Task: estimate the HSE06 hybrid DFT result for SnFrTe₃ [No. 2].
Answer: heat of formation -0.6 eV/atom

Task: estimate the DFT-LDA result for Ti3WNi2 [P4/mmm] (remark: doubtful: it includes the strain energy of another functional's geometry).
Answer: heat of formation -0.2 eV/atom

Q: What does MS-B86bl give for a two-dimensional crystal of VSe₅ [No. 63] (1-layer slab) (remark: doubtful: it includes the strain energy of another functional's geometry)?
A: The heat of formation is -0.3 eV/atom.

Q: What does HSE06 hybrid DFT give for Au₃AgSb₄Te₄ [No. 8] (remark: doubtful: it relaxed to a cell whose proportions differ from the given one's by over 8%)?
A: The heat of formation is 0.0 eV/atom.